Calculated properties

Q: What does GGA-PBEsol give for the (11-20) surface plane of rhombohedral Co3Cu2Al2 intermetallic [R3m, no. 160] (3.9 Å film)?
A: The vacuum work function is 4.3 eV.

When MgGeP2 (sphalerite, F-43m) is measured, the band gap is 2.0 eV.
Task: estimate the DD-RSH-CAM+SOC result for chalcopyrite MgGeP2.
Answer: theoretical max. energy gap near EF 2.172 eV and theoretical electronic gap between occupied and empty levels 2.172 eV

Task: estimate the PET-OMat-S (machine-learned potential) result for La2Ni [C2/m].
Answer: V/N 28 Å³/atom

Task: estimate the HSE result for the (11-20) surface plane of hexagonal Sc4InAl intermetallic [P-6m2, no. 187] (7.4 Å film).
Answer: theoretical band gap Eg 0.0 eV

Task: estimate the EV93 result for the (010) surface plane of orthorhombic Sr4Ag intermetallic [Fdd2, no. 43] (3.8 Å film).
Answer: vacuum work function 2.3 eV

Task: estimate the r²SCAN result for a neutral vacant Ca site in tetragonal Ca2Mg3La intermetallic [P4/mmm, no. 123] (72-atom cell).
Answer: density of states N(E) averaged over approximately EF ± 0.4 eV 0.902 states/eV per atom

Q: What does MS-PBEl give for tetragonal VPd9Sn2 intermetallic [P4/mmm, no. 123]?
A: The density of states N(E) averaged over approximately EF ± 0.4 eV is 0.518 states/eV per atom, the spin polarization near EF is 24.84 % and the largest single-site spin moment (m_max) is 1.487 Bohr magnetons.

Task: estimate the HSE result for monoclinic CrPt4Cu3 intermetallic [C2/m, no. 12].
Answer: density of states N(E) averaged over approximately EF ± 0.4 eV 0.349 states/eV per atom and largest single-site spin moment (m_max) 3.264 Bohr magnetons